LiNiIrF6 [P4_2nm, No. 102] | r²SCAN+U shifted to the HSE06 gap | direct absorption onset at α = 1 μm⁻¹ 4.44 eV | theoretical absorption onset energy minus bandgap 0.16 eV | direct absorption onset at α = 10 μm⁻¹ 4.80 eV | absorption coefficient at 589 nm from direct transitions 0.00 per μm | limiting efficiency of a 0.5-micrometre-thick solar cell based on the direct absorption spectrum 0.0 %
NaZnInCl6 [P-31c, No. 163] | r²SCAN+rVV10 shifted to the HSE06 gap | direct absorption onset at α = 1 μm⁻¹ 5.21 eV | theoretical absorption onset energy minus bandgap 0.12 eV | direct absorption onset at α = 10 μm⁻¹ 5.55 eV | absorption coefficient at 589 nm from direct transitions 0.00 per μm | limiting efficiency of a 0.5-micrometre-thick solar cell based on the direct absorption spectrum 0.0 %
C18H33N3O5 [P1, No. 1] | r²SCAN+rVV10 shifted to the HSE06 gap | direct absorption onset at α = 1 μm⁻¹ 6.29 eV | theoretical absorption onset energy minus bandgap 0.03 eV | direct absorption onset at α = 10 μm⁻¹ 6.56 eV | absorption coefficient at 589 nm from direct transitions 0.00 per μm | limiting efficiency of a 0.5-micrometre-thick solar cell based on the direct absorption spectrum 0.0 %
KPbGaF6 [P312, No. 149] | r²SCAN shifted to the HSE06 gap with spin–orbit coupling | direct absorption onset at α = 1 μm⁻¹ 5.69 eV | theoretical absorption onset energy minus bandgap 0.29 eV | direct absorption onset at α = 10 μm⁻¹ 5.69 eV | absorption coefficient at 589 nm from direct transitions 0.00 per μm | limiting efficiency of a 0.5-micrometre-thick solar cell based on the direct absorption spectrum 0.0 %